{"formula": "schafarzikite-type zinc antimonite", "xc": "r²SCAN+rVV10", "E_form [eV per atom]": -1.52}
{"formula": "defect chalcopyrite zinc gallium selenide", "sg": "I-4, No. 82", "xc": "r²SCAN+rVV10", "E_form [eV per atom]": -0.76}